{"formula": "CoRuNi3Si10", "sg": "Imm2", "xc": "AM05", "remark": "doubtful: it includes the strain energy of another functional's geometry", "formation energy per atom [eV/atom]": -0.52}
{"formula": "CsHgSbSe3", "sg": "Cmc2_1", "xc": "LAK", "remark": "doubtful: it includes the strain energy of another functional's geometry", "formation energy per atom [eV/atom]": -0.44}
{"formula": "InGa5As6", "sg": "Pm", "xc": "r2SCAN", "remark": "doubtful: it includes the strain energy of another functional's geometry", "formation energy per atom [eV/atom]": -0.43}
{"formula": "tribarium silicate", "sg": "I4/mcm", "xc": "PBE", "formation energy per atom [eV/atom]": -2.87}
{"formula": "In3GaAl2As6", "sg": "Pm", "xc": "r2SCAN", "formation energy per atom [eV/atom]": -0.46}
{"formula": "ordered Ga0.5Al0.5Sb", "sg": "R3m", "xc": "PBEsol", "remark": "doubtful: it includes the strain energy of another functional's geometry", "formation energy per atom [eV/atom]": -0.11}
{"formula": "Cu2ScN2I", "sg": "I-4m2", "xc": "SevenNet-l3i5 (machine-learned potential)", "formation energy per atom [eV/atom]": -0.25}
{"formula": "disilicon carbide", "sg": "Pm", "xc": "PBEsol", "formation energy per atom [eV/atom]": 0.40}
{"formula": "BaSrHgBi2", "sg": "Ima2", "xc": "PBE", "remark": "doubtful: it includes the strain energy of another functional's geometry", "formation energy per atom [eV/atom]": -0.68}
{"formula": "W2Mo3S3Se7", "sg": "Cm", "xc": "PET-OMAD-S+D3(BJ) (machine-learned potential)", "formation energy per atom [eV/atom]": -0.78}
{"formula": "Ga3Al2AsSb4", "sg": "Cm", "xc": "PBEsol", "formation energy per atom [eV/atom]": -0.16}
{"formula": "TaMo3CN3", "sg": "P3m1", "xc": "revPBE+SOC", "remark": "doubtful: it includes the strain energy of another functional's geometry", "formation energy per atom [eV/atom]": -0.32}
{"formula": "ordered PtGe0.5Si0.5", "sg": "Pmc2_1", "xc": "PBE", "formation energy per atom [eV/atom]": -0.55}
{"formula": "SnGeSb2Te5", "sg": "Cm", "xc": "LDA", "remark": "doubtful: it includes the strain energy of another functional's geometry", "formation energy per atom [eV/atom]": -0.08}
{"formula": "Mn2IrGe", "sg": "F-43m", "xc": "PBEsol", "formation energy per atom [eV/atom]": -0.16}
{"formula": "Ba2ZrTiO6", "sg": "Fm-3m", "xc": "WC", "formation energy per atom [eV/atom]": -3.29}